DFT results

ωB97M-V//ωB97X-D3(BJ) run on gas-phase dissociation W(CO)5(thf)⁺ → W(CO)5 + THF⁺, thf: tetrahydrofuran (remark: not checked against measurements; far from the other functionals) finished: dissociation energy (T = 0 K) = 3.62 eV
ωB97M-V/SMD//B3LYP-D4 with no outer waters run on aqueous conversion of [InI2(H2O)4]⁺ (distorted octahedral, singlet) to [InI2(H2O)5]⁺ (pentagonal bipyramidal, singlet), balancing H2O in the liquid state (remark: not checked against measurements) finished: ΔG° at 25 °C = 24.4 kJ/mol